Calculated properties

Q: What does DFT (r2SCAN) give for an extra Zr atom in amorphous HfO2 (charge +3, Fermi level at mid-gap, mean over cells' lowest sites) (remark: not checked against measurements; a learned potential made the glass; charge or spin leaves the guest in some cells)?
A: The E_sol vs. bulk Zr is -2.90 eV and the solution energy relative to a free Zr atom is -8.56 eV.

Q: What does r2SCAN-D4//ωB97X-D3(BJ) give for the gas-phase silylation Ir(hfac)(CO)2 + Si2H6 → Ir(SiH3)(CO)2 + SiH3OC(CF3)(CHC(CF3)(O)) (hfac: hexafluoroacetylacetonate) (remark: not checked against measurements)?
A: The ΔrH(298 K) is 95.8 kJ/mol.

Q: What does optB88-vdW//rev-vdW-DF2 give for BH₂OC(CF₃)(CHC(CF₃)(O))* → BHOC(CF₃)(CHC(CF₃)(O))* + H* on Ir(100) (remark: not checked against measurements; a lower, chelated state may have been missed)?
A: The ΔrE for separately adsorbed species is -1.46 eV.

Q: What does DFT (r2SCAN) give for a Zn atom (bonded to 4 O; 3.60 Å from the defect) at an O vacancy (charge +2; the missing O was bonded to 1 Ga and 3 Zn; nearest metals Zn at 2.2 Å, Ga at 2.2 Å, Zn at 2.2 Å, Zn at 2.6 Å and Ga at 3.2 Å) in amorphous In-Ga-Zn oxide (In:Ga:Zn = 2:1:3) (remark: not checked against measurements; a learned potential made the glass; includes a lasting rearrangement of the glass; without the cell's charged background, about 0.2 eV higher per unit of positive charge; with the core hole its sign may differ)?
A: The initial-state ΔBE(Zn 1s) vs. the Zn mean in the defect-free film is -0.10 eV and the initial-state zinc 1s core-electron binding energy minus that of the same atom without the defect is 0.03 eV.

Q: What does PBEsol ΔSCF on r2SCAN+rVV10 geometries give for a Zn atom (in C2H5Zn; bonded to C, and to 3 Co of the surface) of the adsorbed product of the step ZnEt2 → ZnEt* + Et* on bare Co(0001) surface (coverage 1.19 per nm²) (remark: its lab check passed, but had no case like this; its calibration, in a metal, may not carry over; the product may have lower forms)?
A: The Zn 2p3/2 binding energy (referenced to the Fermi level, calibrated to one measured line) is 1021.09 eV.

Q: What does BEEF-vdW + harmonic transition-state theory on rescaled rev-vdW-DF2 geometries and vibrations give for inward diffusion of N at the Si-terminated (021) facet of C49-TiSi₂ (axes a < c < b, 1.2 N atoms/nm², from its most stable site on the surface to that up to 2.37 Å deep) (remark: not checked against measurements; the real surface would probably be partly covered by its own adatoms)?
A: The decadic logarithm of the 200 °C rate coefficient in s⁻¹ is -14.7, the decadic logarithm of the 300 °C rate coefficient in s⁻¹ is -9.9 and the decadic logarithm of the 400 °C rate coefficient in s⁻¹ is -6.5.

Q: What does DFT (r2SCAN) give for the (Vac_{C}–B_{C}) defect complex in cubic diamond (C) (net spin 1 μB at charge -2 and 0 μB at charge -3) (remark: the pair isn't bound at some charges; an unsure charge correction; one charge would lose its carrier to a band; such values missed their lab check)?
A: The energy released on relaxing charge state -2 from the equilibrium geometry of charge state -3 to its own is 0.18 eV, the Huang–Rhys factor S for relaxation in charge state -2 from the geometry of charge state -3 is 2.9, the effective vibrational quantum ħΩ at charge -2 along the generalized coordinate Q between charge states -2 and -3 is 62 meV, the energy released on relaxing charge state -3 from the equilibrium geometry of charge state -2 to its own is 0.17 eV, the Huang–Rhys factor S for relaxation in charge state -3 from the geometry of charge state -2 is 2.9 and the effective vibrational quantum ħΩ at charge -3 along the generalized coordinate Q between charge states -2 and -3 is 59 meV.

Task: estimate the transition-state theory with Eckart tunneling on PW6B95-D3(BJ)//ωB97X-D3(BJ) result for the vapor-phase protolysis CrO₂Cl₂ + (CH₃)₃CNH₂ -> CrO₂((CH₃)₃CNH)Cl + HCl (remark: the same calculation in ωB97M-V missed its lab check on rates).
Answer: log₁₀[k∞(100 °C)/(cm³ molec⁻¹ s⁻¹)] -21.3, log₁₀[k∞(200 °C)/(cm³ molec⁻¹ s⁻¹)] -20.1, log₁₀[k∞(300 °C)/(cm³ molec⁻¹ s⁻¹)] -19.2 and log₁₀[k∞(400 °C)/(cm³ molec⁻¹ s⁻¹)] -18.7

Task: estimate the r2SCAN+rVV10 result for the reaction Ge-O + HBr → Ge-Br + H-O of one molecule with one Ge-O bond in GeO₂ in non-crystalline form (at one 1.74 Å bond picked for a low transition state, with the attacked Ge bonded to 4 O, and the leaving O to 2 Ge at an angle of 131° to the bond) (remark: barely checked against measurements; a learned potential made the glass; probably about 0.2 eV too low, to judge by coupled cluster on molecules; the attacked bond doesn't fully break; a higher saddle may lie on the way).
Answer: E(TS) − E(free molecule) − E(empty glass) -0.11 eV and activation energy Ea from the lowest-energy pre-reaction state at the bond 0.15 eV

Task: estimate the DFT (r2SCAN) result for a Ga atom (with a share of the trapped electrons; neighbours O at 1.87, 1.91 and 1.96 Å; nearest metal Ga at 2.66 Å; 1.73 Å from the defect) at an O vacancy (charge 0; the missing O was bonded to 1 In and 2 Ga; nearest metals Ga at 1.5 Å, Ga at 1.7 Å, In at 2.2 Å, Ga at 3.5 Å and Ga at 3.6 Å) in amorphous In-Ga-O with In:Ga = 1:5 (remark: such values missed their lab check; a learned potential made the glass).
Answer: gallium-71 quadrupolar coupling C_Q 20.0 MHz and ηQ 0.42

Q: What does RPBE on r2SCAN+rVV10 geometries give for Mg adatom on a free-standing 1T-SnS₂ monolayer containing a single top-layer S vacancy (remark: the same calculation in r2SCAN+rVV10 missed its lab check; a lower state that displaces an atom of the sheet isn't counted)?
A: The E_bind at the most favourable binding site, free-atom reference, positive when bound is 2.33 eV and the ΔE_min (ref. adatom on pristine sheet) is -0.59 eV.

Task: estimate the r2SCAN+rVV10 result for perovskite BaTiO3 with 1 Mg for Ti and 1 O vacancy in 8 formula units (lowest arrangement found, stress-free, space group Cm) (remark: not checked against measurements).
Answer: average Ba–ligand bond length 2.829 Å, shortest Ba bond length 2.736 Å, effective number of nearest neighbors around Ba 11.4, maximum barium offset with respect to its site in the ideal structure 0.11 Å, average Ti–ligand bond length 1.950 Å and shortest Ti bond length 1.754 Å

Task: estimate the DD-PBE0 on HSE06 geometries result for the (Hᵢ–Si_{B}) defect complex in BN (F-43m, No. 216) (charge +1, spin 1/2, about C3v symmetry, nucleus: N with 4 B at 1.57 Å, 3.16 Å from the atom with the most spin, mean of 3 alike) (remark: this charge is never the stable one).
Answer: a_iso(¹⁴N) 4.59 MHz, ¹⁴N anisotropic hyperfine constant b (A∥ = a + 2b) 0.18 MHz, ¹⁴N NQCC 0.24 MHz and integrated spin magnetization in the atom's Voronoi volume 0.002 electrons

Q: What does DFT (r2SCAN) give for heavily doped β-Ga₂O₃ (C2/m) in which Ti occupies 1.67% of the Ga positions (N_Ti = 6.3×10²⁰ cm⁻³) (periodic array of neutral dopants, site beside 6 O, at the undoped r2SCAN lattice, no spin-orbit coupling) (remark: the same calculation in HSE06 missed its lab check; dopant states pin the Fermi level, so the carrier count is an estimate)?
A: The Fermi energy EF above the valence-band maximum (VBM) is 3.334 eV and the energy upshift ΔE of the fundamental absorption edge is 0.371 eV.

Task: estimate the RPBE//rev-vdW-DF2 result for the reaction HCOOH* → COOH* + H* on Rh(211) precovered with 5.6 Cl per nm² (1.07 nm² cell) (remark: the barrier may be too high, as the path starts above the reactants' lowest state; the reactant is unbound in this method, so this means little).
Answer: activation energy (Ea) relative to the adsorbed reactant state 0.79 eV

Q: What does HSE06 at r2SCAN's lattice give for the (Feᵢ–Al_{Si}) defect complex in Si (charge +1, Cs symmetry, atom: the defect's Al, with 4 Si and 1 Fe as neighbours)?
A: The Einstein frequency along the stiffest axis (all other atoms fixed, 64-site supercell, single k-point) is 433 cm⁻¹.

Task: estimate the transition-state theory with Eckart tunneling on PBE0-D3(BJ)//ωB97X-D3(BJ) result for the gas-phase ligand exchange PtH(MeCp)(CH3)2 + AlH3 → PtH2(MeCp)(CH3) + AlH2(CH3) (remark: not checked against measurements).
Answer: log₁₀[k∞(100 °C)/(cm³ molec⁻¹ s⁻¹)] -17.2, log₁₀[k∞(200 °C)/(cm³ molec⁻¹ s⁻¹)] -16.5, log₁₀[k∞(300 °C)/(cm³ molec⁻¹ s⁻¹)] -16.1 and log₁₀[k∞(400 °C)/(cm³ molec⁻¹ s⁻¹)] -15.7

Q: What does r2SCAN on HSE06 geometries give for the (Hᵢ–Sn_{Ge}) defect complex in zinc-blende SiGe (an ordered alloy, charge 0, spin 1/2, about C3v symmetry, nucleus: Ge with 4 Si at 2.40 Å, 4.04 Å from the atom with the most spin, mean of 3 alike) (remark: this charge is never the stable one; sensitive to the k-mesh)?
A: The integrated spin magnetization in the atom's Voronoi volume is 0.022 electrons.

Task: estimate the ωB97M-V/SMD//B3LYP-D4 with no outer waters result for aqueous [Au(C2HO4)(H2O)] (linear, singlet, ligand bound by 1 carboxyl O, protonated at carboxyl O; ligand, in any protonation state: oxalate).
Answer: E(HOMO) -9.931 eV, LUMO energy (may be a diffuse state) 0.575 eV, solvation free energy (continuum model) -123.0 kJ/mol and dipole magnitude 15.89 D

Q: What does LAK on r2SCAN geometries give for an O atom (bonded to 2 In and 2 Zn; 3.54 Å from the defect) at an O vacancy holding one H (charge -1; as H on metal; the missing O was bonded to 2 In and 2 Zn; nearest metals Zn at 1.7 Å, In at 1.9 Å, Zn at 2.2 Å, In at 2.4 Å and Zn at 3.3 Å) in amorphous In-Ga-Zn oxide (In:Ga:Zn = 3:1:1) (remark: such values missed their lab check; a learned potential made the glass; it may ionize in a larger cell; metals trap two of the electrons, and in HSE06 such forms are almost never as stable as charge +1; the sign means little, as η is near 1)?
A: The ¹⁷O quadrupole coupling C_Q (eQV_zz/h) is 2.65 MHz.

Q: What does HSE06 on r2SCAN+rVV10 geometries give for cubic rocksalt (B1) ZnO doped with germanium on 4.17% of the cation sites, charge-balanced by vacancies on 4.17% of the cation sites (stress-free, one quasi-random Zn44Ge2O48 cell) (remark: not checked against measurements)?
A: The valence band top measured from that of the wurtzite phase, using anion alignment is -0.25 eV and the conduction band minimum relative to that of the wurtzite phase, anion-aligned is 0.27 eV.

Q: What does DFT (r2SCAN) give for antipolar orthorhombic (Pbca) ZrO2 with La on 6.25% of the cation sites and H on 3.12% of the anion sites (stress-free, one quasi-random Zr30La2O62H2 cell) (remark: not checked against measurements)?
A: The smallest of the three pseudocubic lattice parameters is 5.078 Å, the pseudocubic lattice parameter bpc, with apc ≤ bpc ≤ cpc is 5.136 Å and the largest pseudocubic lattice parameter is 5.292 Å.

Task: estimate the r2SCAN+rVV10 result for GaN in the flat-layer P6_3/mmc-type hexagonal structure (planarity imposed), with Zn on 25% and Sn on 25% of cation sites (stress-free, one quasi-random Ga24Zn12Sn12N48 cell).
Answer: mean Bader charge on Ga atoms 1.68 e, mean Bader charge on Zn atoms 1.14 e, mean Bader charge on Sn atoms 2.11 e and mean Bader charge on N atoms -1.65 e

Q: What does ωB97M-V/C-PCM//B3LYP-D4 give for water attack on Si(OH)₃-OH with Si–O bond rupture under aqueous conditions (6 further explicit waters, in pure water, an alternative to the lowest path found, associative path) (remark: this method missed its lab check)?
A: The Gibbs free energy of activation ΔG‡ at 25 °C for the greatest climb from the reactants or any previously reached minimum is 88.5 kJ/mol.

Q: What does r2SCAN on HSE06 geometries give for the (In_{Ga}–F_{N}) defect complex in GaN (charge +1, spin 1/2, about Cs symmetry, nucleus: Ga with 4 N at 1.93 to 1.97 Å, 5.52 Å from the atom with the most spin, mean of 2 alike) (remark: this charge is never the stable one; the isotropic part lacks core polarization; in a test radical the isotropic part was over 25% off the all-electron value)?
A: The ⁶⁹Ga isotropic hyperfine coupling is 23.8 MHz and the ⁶⁹Ga anisotropic hyperfine parameter b (A∥ = a + 2b) is 1.20 MHz.

Task: estimate the RPBE//rev-vdW-DF2 result for AlH₂I* → AlHI* + H*, Al/Cu-terminated θ-CuAl₂(101).
Answer: activation energy (Ea) relative to the adsorbed reactant state 0.19 eV and energy of the activated complex relative to the reactant in the gas phase -0.91 eV

Q: What does PBEsol ΔSCF on HSE06 geometries give for an N atom (bonded to 4 Ga at 1.94 to 1.99 Å; 3.1 Å from the defect's centre; 6.0 Å into the GaN from the interface at the N face (000-1) of GaN) at an N vacancy (charge 0; spin moment 1 μB; 6.0 Å into the GaN from the interface at the N face (000-1) of GaN) in a stack of Si₃N₄ on polar-face GaN (remark: atoms' shifts narrowly missed their lab check; one small model of the interface; the mean of any spin-split line)?
A: The defect-induced shift in the N 1s binding energy of the same atom is -0.01 eV.

Q: What does ωB97M-V/SMD//B3LYP-D4 give for the reaction H₂O₂ + ZrF₃(NH₂) → NH₃ + ZrF₃(OOH) in aqueous solution (undissociated molecules at 1 mol/L in pure water, no explicit solvent) (remark: checked against only a few measurements)?
A: The Gibbs free energy of reaction at 25 °C is -74.3 kJ/mol and the electronic reaction energy ΔE is -81.5 kJ/mol.

Task: estimate the DFT (r2SCAN) result for an In atom (bonded to 6 O; 3.07 Å from the defect) at an O vacancy (charge +2; the missing O was bonded to 4 In; nearest metals In at 2.2 Å, In at 2.5 Å, In at 2.5 Å, In at 2.6 Å and In at 3.1 Å) in amorphous In-Ga-Zn oxide (In:Ga:Zn = 4:1:1) (remark: such values missed their lab check, which had only other elements; a learned potential made the glass).
Answer: indium-115 quadrupolar coupling C_Q -154 MHz and ηQ 0.65

Q: What does CCSD(T)//ωB97X-D3(BJ) give for the gas-phase dissociative electron attachment e⁻ + Ru(CO)(PMe3) → Ru(CO)⁻ + PMe3 (remark: not checked against measurements; some of this molecule's thresholds have a large triples correction; a ground state's spin is unsure; spin-contaminated)?
A: The thermochemical threshold Eth(0 K) is 0.73 eV.

Q: What does DD-r2SCAN give for the point defect Co_{Ti} in anatase (TiO₂) (net spin 3 μB at charge +2 and 2 μB at charge +1, in a metastable form at charge +1) (remark: the same atoms are lower as another defect; the spin is unsure; the carrier changes its orbital on the way; the host also self-traps holes; such barriers missed their lab check, and real ones can be far lower)?
A: The Marcus hole-capture barrier, q = +1 is 0.03 eV.

Q: What does r2SCAN+rVV10 on rev-vdW-DF2 geometries give for an ordered monolayer of the amine C8H19N (R-NH2 → RNH2*, R = octyl) on clean gold (111) surface (4.58 molecules per nm², 1 per cell) (remark: not checked against measurements; without the herringbone reconstruction)?
A: The energy of reaction per attached molecule starting from the unfunctionalised substrate and the gas (negative if downhill) is -1.15 eV and the φ (uncoated substrate) is 5.25 eV.